Simulation summary

At the rev-vdW-DF2 level, Cd2Si2P3I3 (Cm) (at 2 GPa) shows an average volume per atom of 23 Å^3/atom.
At the PBE level, InGaAlP3 (P3m1) (+1% biaxial strain in the (0001) plane) shows a theoretical E_gap of 1.1 eV.
At the PBE level, Cu₂RuTa (P4/mmm) shows a θ_D from elastic constants of 319.6 K.
At the r²SCAN level, Mn₂NF (R3̄m) (remark: not the ground state) shows a magnetic moment per atom of 2.4 μB per atom.